Calculated properties

CoNi₃Ge₂ (P4mm), +1.6% (001) biaxial strain; LAK; density of states within about 0.2 eV of the Fermi level 0.716 states/eV per atom; energy relative to the unstrained cell 4.480 meV/atom; mean in-plane stress, positive in tension 3.707 GPa
Al₅NAs₂Sb₂ (Cm), external pressure of 2 GPa; PBEsol+SOC; density of states within about 0.2 eV of the Fermi level 0.087 states/eV per atom
LaZrN₂ (R3̄m), ε_biax = +2.25% in the (0001) plane, all other strains zero; r²SCAN; density of states within about 0.2 eV of the Fermi level 0.271 states/eV per atom; mean Fermi velocity 7.363 10⁵ m/s; energy relative to the unstrained cell 17.64 meV/atom; mean in-plane stress, positive in tension 8.461 GPa
Ta₉Ir (C2/m); SG4; density of states within about 0.2 eV of the Fermi level 0.910 states/eV per atom
Sc2Rh4CdAl (P4/mmm), on the lattice of Sc2Rh4TlAl; GGA-PBEsol; density of states within about 0.2 eV of the Fermi level 0.332 states/eV per atom; shear modulus (Hill average) 73.53 GPa; Young's modulus (Hill average) 190.8 GPa; elastic constant C11 257.5 GPa; elastic constant C12 97.65 GPa; elastic constant C13 116.5 GPa
VW2Si6 (Immm), at 4 GPa; LAK; density of states within about 0.2 eV of the Fermi level 0.272 states/eV per atom
PdTaF₆ (Fm3̄m), external pressure of 4 GPa; SCAN (remark: doubtful: the average over energy may be far from the value at the Fermi level itself, and can even change the other way); density of states within about 0.2 eV of the Fermi level 0.955 states/eV per atom
NbHf2Se2Te4 (P3m1); HSE; density of states within about 0.2 eV of the Fermi level 0.451 states/eV per atom
Ni₂Cu (P3̄m1), +0.75% (0001) biaxial strain; GGA-PBEsol; density of states within about 0.2 eV of the Fermi level 1.369 states/eV per atom; mean Fermi velocity 2.433 10⁵ m/s; spin polarisation near the Fermi level -68.53 %; largest spin moment on one atom 0.447 μB; magnetocrystalline anisotropy (positive for an easy axis) -0.069 meV/atom; magnetocrystalline anisotropy per volume (positive for an easy axis) -1.034 MJ/m³
Tm₂PdPtBi₂ (P4̄m2), using the Tm₂PdPtSb₂ cell parameters; r²SCAN (remark: doubtful: the average over energy may be far from the value at the Fermi level itself, and can even change the other way); density of states within about 0.2 eV of the Fermi level 1.085 states/eV per atom
Nb₅CuAl₄ (P4/mmm), +0.8% (110) biaxial strain; GGA-PBEsol; density of states within about 0.2 eV of the Fermi level 0.585 states/eV per atom; energy relative to the unstrained cell 0.172 meV/atom; mean in-plane stress, positive in tension 0.403 GPa
Nb₃W₇ (C2/m); GGA-PBEsol; density of states within about 0.2 eV of the Fermi level 0.442 states/eV per atom
Ti₄CuAl (P4/mmm); revTPSS; density of states within about 0.2 eV of the Fermi level 0.882 states/eV per atom
ZrPd₅Ga (P4/mmm); HISS; density of states within about 0.2 eV of the Fermi level 0.139 states/eV per atom
Nb₅Cr (Cmmm), -1% (001) biaxial strain; r²SCAN; density of states within about 0.2 eV of the Fermi level 1.178 states/eV per atom; energy relative to the unstrained cell 3.043 meV/atom; mean in-plane stress, positive in tension -2.713 GPa
Mo₂ReS₄Se₂ (P3m1); LDA (VWN); density of states within about 0.2 eV of the Fermi level 0.282 states/eV per atom
MgScAl₆ (P4/mmm); LAK; density of states within about 0.2 eV of the Fermi level 0.343 states/eV per atom
PdNiSi₂ (P4mm); revTPSS; density of states within about 0.2 eV of the Fermi level 0.287 states/eV per atom; mean Fermi velocity 6.209 10⁵ m/s
Mo₅Pt₃Ni₂ (Cm), external pressure of 10 GPa; optB86b-vdW; density of states within about 0.2 eV of the Fermi level 0.831 states/eV per atom
VTe₂ (P6₃mc); rSCAN; density of states within about 0.2 eV of the Fermi level 0.695 states/eV per atom; spin polarisation near the Fermi level 75.48 %; largest spin moment on one atom 1.598 μB
Mo3Rh4Ir (Cmm2); r²SCAN; density of states within about 0.2 eV of the Fermi level 0.896 states/eV per atom
rock-salt HgSe, relaxed from I4/mmm; GGA-PBEsol; density of states within about 0.2 eV of the Fermi level 0.515 states/eV per atom; mean Fermi velocity 6.871 10⁵ m/s; energy relative to the rocksalt structure 0.00 meV/atom
Nb₃Mo₅ (Imm2); HSE; density of states within about 0.2 eV of the Fermi level 0.403 states/eV per atom
ScRhSnAl₄ (P4/mmm), -0.5% (100) biaxial strain; SOGGA; density of states within about 0.2 eV of the Fermi level 0.338 states/eV per atom; energy relative to the unstrained cell 0.680 meV/atom; mean in-plane stress, positive in tension -1.180 GPa
ZrFeZn₅ (P4/mmm); r²SCAN; density of states within about 0.2 eV of the Fermi level 0.542 states/eV per atom; spin polarisation near the Fermi level -32.34 %; largest spin moment on one atom 2.703 μB
Hf3SiC (Cmcm), -2.4% biaxial strain in the (001) plane, other dimensions held; mTASK; density of states within about 0.2 eV of the Fermi level 0.427 states/eV per atom
TiPdSi₂ (P4/mmm), +1% (001) biaxial strain; GGA-PBEsol; density of states within about 0.2 eV of the Fermi level 0.474 states/eV per atom; mean Fermi velocity 4.300 10⁵ m/s; energy relative to the unstrained cell 1.877 meV/atom; mean in-plane stress, positive in tension 2.008 GPa
A15 Nb₃Sn (Pm3̄n), +2.4% [001] uniaxial strain; GGA-PBEsol; density of states within about 0.2 eV of the Fermi level 1.230 states/eV per atom; energy relative to the unstrained cell 1.411 meV/atom; uniaxial stress, positive in tension 3.306 GPa
Co₃Zn₂Ge (P3̄m1); DFT-LDA; density of states within about 0.2 eV of the Fermi level 0.423 states/eV per atom
VGe2 (P6222); r²SCAN; density of states within about 0.2 eV of the Fermi level 0.595 states/eV per atom; energy relative to the MoSi2 type structure -47.29 meV/atom
GaSb (Fm3̄m); SG4; density of states within about 0.2 eV of the Fermi level 0.528 states/eV per atom; mean Fermi velocity 11.99 10⁵ m/s
UPtGa₅ (P4/mmm); HSE (remark: doubtful: the cells may be in different spin or electronic states, so their differences needn't come from the stated change); density of states within about 0.2 eV of the Fermi level 0.268 states/eV per atom